When a 2D sheet of tantalum disulfide is calculated with PET-MAD-S 1.6 (machine-learned potential), the lowest optical phonon at the zone centre (negative if imaginary) is 217.2 cm⁻¹. When cubic titanium (Im-3m) is calculated with revTPSS (remark: doubtful: the cell is unstable against strain in DFT), the elastic constant C11 is 99.06 GPa, the elastic constant C12 is 124.6 GPa and the elastic constant C44 is 45.81 GPa. When trigonal Ni4Cu3In7 (P3m1) is calculated with LDA (remark: doubtful: it includes the strain energy of another functional's geometry), the formation energy is 0.32 eV/atom. We ran SevenNet-0 (machine-learned potential) on trigonal Cd3SSeTe (P3m1) and found that its bulk modulus is 41 GPa. When rhombohedral MgAl (R-3m) is calculated with PBEsol, the volume is 19.1 Å³/atom. We ran PBEsol on monoclinic Fe2Ni (C2/m) and found that its density of states within about 0.2 eV of the Fermi level is 0.959 states/eV per atom, its spin polarisation near the Fermi level is -9.14 % and its largest spin moment on one atom is 2.444 μB. We ran SevenNet-l3i5 (machine-learned potential) on tetragonal ordered Sc0.5Ga0.5N (P4/mmm) and found that its formation energy is -0.96 eV/atom. When SrAl2HfO6 (Imm2) is calculated with PBE, the mean electron effective mass is 1.12 m_e. We ran PBE on tetragonal La2ScAlO6 (P4/mmm) (at 5 gigapascals) and found that its volume is 12.0 Å³/atom. We ran PET-OMAD-S (machine-learned potential) on Al6N3PAs2 (Cm) and found that its lowest optical phonon at the zone centre (negative if imaginary) is 83.83 cm⁻¹. When trigonal Mn2HgS3 (P3m1) is calculated with PBE, the density of states within about 0.4 eV of the Fermi level is 0.247 states/eV per atom, the spin polarisation near the Fermi level is -15.98 % and the largest spin moment on one atom is 4.312 μB. We ran LDA on cubic indium fluoride (Pm-3m) and found that its calculated smallest direct gap is 4.641 eV. In the lab, InF3 (R-3c) shows a band gap of 8.2 eV. When orthorhombic RbNaGeAs2 (Ima2) (in the unit cell of KNaGeAs2) is calculated with HSE06@PBE, the calculated band gap is 1.24 eV. When orthorhombic Ag3Cu3Al2 (Pmm2) is calculated with PET-OMat-S (machine-learned potential), the bulk modulus is 110 GPa. We ran HSE06 on Ca2ScVO6 (I4/m) (+2% biaxial strain in the (001) plane) and found that its calculated smallest direct gap is 2.831 eV. When hexagonal WTiC2 (P-6m2) is calculated with PBE, the density is 8.810 g/cm³, the mean distance to the nearest neighbour is 2.085 Å, the lattice constant a is 3.611 Å, the lattice constant c is 4.268 Å and the mean distance from the Ti site to its 4 nearest neighbours is 2.097 Å. We ran PET-MAD-S 1.6+D3(BJ) (machine-learned potential) on hexagonal LaTeCl (P6_3mc) and found that its lowest optical phonon at the zone centre (negative if imaginary) is 43.30 cm⁻¹. We ran PBE on monoclinic ordered Ga0.75In0.25As (Cm) and found that its density is 5.149 g/cm³, its mean distance to the nearest neighbour is 2.510 Å, its lattice constant a is 15.37 Å, its lattice constant b is 4.126 Å, its lattice constant c is 7.160 Å and its β of the conventional cell is 117.6 °. We ran PBEsol on trigonal Al3PAs2 (P3m1) and found that its elastic constant C13 is 39.90 GPa, its elastic constant C33 is 148.5 GPa, its elastic constant C44 is 36.79 GPa, its Poisson's ratio (Hill average) is 0.268, its Vickers hardness (empirical estimate) is 6.297 GPa and its longitudinal speed of sound in a polycrystal is 6.370 km/s. When tetragonal ordered NaMg0.5Zn0.5As (P-4m2) ((001) plane strained biaxially by -1%) is calculated with HSE06@PBE, the calculated smallest direct gap is 1.336 eV. When trigonal ordered In0.25Al0.75N (P3m1) is calculated with r2SCAN, the calculated band gap is 1.73 eV. When monoclinic ordered Hf0.5Ti0.5IrO4 (Pm) (at 8 gigapascals) is calculated with PBEsol, the calculated band gap is 0.00 eV. When Hg5SeTe4 (R3m) is calculated with MACE-MPA-0 (machine-learned potential), the volume is 35.9 Å³/atom. We ran rigid-ion Morse (force field) on tetragonal Ba3SnTi2O9 (P4/mmm) (+1.6% strain applied along the [001] axis) and found that its energy relative to the unstrained cell is 1.664 meV/atom and its uniaxial stress, positive in tension is 2.479 GPa.